near-interface interstitial H atom in the Al<sub>2</sub>O<sub>3</sub>-on-Al<sub>0.25</sub>Ga<sub>0.75</sub>N(0001) stack, 5.0 Å into the Al0.25Ga0.75N from interface 2, the N face, (000-1), of Al0.25Ga0.75N against Al2O3, bonded to 1 N at charge +1, bonded to 2 Al + 1 Ga at charge -1 by HSE06 (remark: one site in one model; this method missed its lab check) => E(+1/-1) − E<sub>V</sub>, with E<sub>V</sub> of Al<sub>0.25</sub>Ga<sub>0.75</sub>N 3.17 eV, (+1/-1) charge transition level below the CBM of Al<sub>0.25</sub>Ga<sub>0.75</sub>N 0.55 eV, thermodynamic transition level ε(+1/-1) relative to the valence band maximum of amorphous Al<sub>2</sub>O<sub>3</sub> 4.21 eV, depth of the (+1/-1) defect level below the conduction band edge of amorphous Al<sub>2</sub>O<sub>3</sub> 1.22 eV
complex of one oxygen vacancy and 2 hydrogen atoms near the interface of SiO<sub>2</sub> on the polar surfaces of Al<sub>0.25</sub>Ga<sub>0.75</sub>N, a-SiO<sub>2</sub>, 1.0 Å from interface 1 on metal-polar Al<sub>0.25</sub>Ga<sub>0.75</sub>N(0001) by TASK (remark: one site in one model; the passivant doesn't stay bonded at the defect; includes a wider rearrangement of the stack; the same calculation in HSE06 missed its lab check) => E(+4/+2) − E<sub>V</sub>, with E<sub>V</sub> of Al<sub>0.25</sub>Ga<sub>0.75</sub>N 0.48 eV
Ga dangling bond with three N back-bonds and added OH near the Si<sub>3</sub>N<sub>4</sub> interface on the polar faces of Al<sub>0.25</sub>Ga<sub>0.75</sub>N, 0.6 Å into Al<sub>0.25</sub>Ga<sub>0.75</sub>N from its metal-face (0001) plane, which forms interface 1 with Si<sub>3</sub>N<sub>4</sub> by HSE06 (remark: one site in one model; a metastable level; the glass itself may hold the carrier; a lower structure may be missing; the passivant also bonds to other atoms; the carrier is trapped on other atoms nearby; its depth differs with its charge; this method missed its lab check) => E(+2/0) − E<sub>V</sub>, with E<sub>V</sub> of Al<sub>0.25</sub>Ga<sub>0.75</sub>N 0.85 eV, E(+1/0) − E<sub>V</sub>, with E<sub>V</sub> of Al<sub>0.25</sub>Ga<sub>0.75</sub>N 0.64 eV